Formula, Space group, Theory, Result
Hf2NbN3, P63/mmc, r²SCAN, density 12.07 g/cm³; cohesive energy 7.23 eV/atom; states at Fermi level 0.219 per eV per atom
RbLiWO4, I-4, r²SCAN, density 4.33 g/cm³; energy above competing phases -12 meV/atom; cohesive energy 5.50 eV/atom